[r2SCAN molecular dynamics] reconstructed clean β-Si3N4(0001), one impact of a neutral 15 eV Ar atom, θ = 0° from the surface normal, impact parameter b = 1.78 Å (N, depth 0.8 Å) and 0.46 Å (Si, depth 1.9 Å), T_slab = 0 K, depth = 0 at the topmost host atom, negative above (remark: one trajectory, not a mean): projectile KE after 1.3 fs = 15.03 eV, projectile KE after 8.9 fs = 14.89 eV, projectile KE after 16.7 fs = 14.01 eV, projectile KE after 24.9 fs = 10.92 eV, projectile KE after 35.3 fs = 3.26 eV, projectile KE after 37.8 fs = 2.04 eV